DFT results

r2SCAN run on CuAu5Zn8 (I-4) finished: electronic density of states N(EF) with SO coupling = 0.29 per eV per atom
r2SCAN run on Sr2Au4Ge3Sb (P-4m2) finished: electronic density of states N(EF) with SO coupling = 0.36 per eV per atom
r2SCAN run on Ti8NiBi2 (C2/m) finished: electronic density of states N(EF) with SO coupling = 0.79 per eV per atom
r2SCAN run on Ca2PuHfN4 (P2/m) finished: electronic density of states N(EF) with SO coupling = 0.008 per eV per atom
r2SCAN run on Mg5Ir6Si (Immm) finished: electronic density of states N(EF) with SO coupling = 0.51 per eV per atom, E_coh (SOC) = 4.74 eV per atom
r2SCAN run on Mg4PtAg2 (R-3m) finished: electronic density of states N(EF) with SO coupling = 0.35 per eV per atom
r2SCAN run on YIr4Zn8 (I4/mmm) finished: electronic density of states N(EF) with SO coupling = 0.34 per eV per atom, E_coh (SOC) = 3.57 eV per atom
r2SCAN run on Ga5Bi (Cmmm) finished: electronic density of states N(EF) with SO coupling = 0.37 per eV per atom